We ran PET-OMAD-S (machine-learned potential) on neutral V_Hf (next to 2 Hf, 4 In and 8 Zn) in orthorhombic Hf₂Zn₃In (Fmmm) (supercell size: 36 atoms, reference: pure elements) and found that its defect formation enthalpy ΔHf is 1.61 eV.
We ran HSE on a neutral Se vacancy (site 5 of 6) in Cd5ZnSe6 (P1) (24-atom cell, from the pure elements) and found that its defect formation enthalpy ΔHf is 2.96 eV.